Rb2Pb2S3 (space group C2/m) / DFT-PBE / theoretical minimum direct energy gap: 1.56 eV
BiAl3O6 (space group P-3) / r2SCAN+rVV10 / net magnetization: 0.00 μB/atom
Sr2Sb (space group P4/nmm) / DFT-r2SCAN / net magnetization: 0.00 μB/atom
ZrPdP (space group Pnma), (100) facet / DFT-r2SCAN / workfunction: 3.23 eV
Th(PO4)Br (space group P21/c) / r2SCAN+rVV10 / shear modulus G: 37.5 GPa / elastic modulus (E): 96.4 GPa
NbReCl6 (space group Fm-3m) / DFT-r2SCAN / theoretical E_gap: 0.00 eV
NaRuSb (space group P4/nmm) / DFT-r2SCAN / net magnetization: 0.00 μB/atom
UN2 (space group I41/acd) / DFT-r2SCAN / ρ: 12.08 g/cm^3 / cohesive energy Ec: 6.57 eV per atom [experiment: UN2 (Fm-3m): density = 11.799 g/cm³ (X-ray density)]